DFT results

* m-ZrO2 (100) slab in vacuum (P21/c, 6 cation layers), surface loading of 1 HCl for every 28 Å² of each face: r2SCAN+rVV10 (remark: not checked against measurements) surface energy (mean of both faces, relative to the crystal and free HCl at 0 K) 0.8 J/m2, formation energy relative to monoclinic P21/c bulk and gas-phase HCl at 0 K 216.7 meV per cation, adsorption energy per HCl relative to the bare film (negative if favorable) -2.072 eV